DFT results

the aqueous-phase Si–N bond cleavage of Si(OSiH$_{3}$)$_{3}$–NHSiH$_{3}$ (silicon oxynitride cluster) by HF alongside H$_{3}$PO$_{4}$ (3 additional explicit water molecules, 1 M preassociated etchant, associative pathway) was studied in ωB97M-V/C-PCM//B3LYP-D4 (remark: this method missed its lab check; ωB97M-V's Si-N barriers are far below those from measured etch rates), where its largest free energy barrier at 25 °C measured from the reactants or any preceding minimum equals 71.1 kJ mol⁻¹ and its log10 of the pseudo-first-order Eyring rate constant per bond in s⁻¹ at 25 °C and 1 mol/L preassociated etchant equals 0.3.